Formula & Space group & Case & Theory & Remark & Result \\
\hline
Rb3KS2 & P-4m2 & P substituting for S, 1 in 8 & PBEsol+D3(BJ) & - & net spin moment of the cell 1.001 μB \\
zirconium titanium tin sulfide ZrTi$_2$SnS$_8$ & P3m1 & neutral antisite tin on the sulfur sublattice (site 1 of 8), 36 atoms per supercell & rVV10 & doubtful: the moment doesn't fit the electron count, so bands are partly filled on this k-mesh & net spin moment of the cell 3.886 μB; largest spin moment on one atom 0.535 μB \\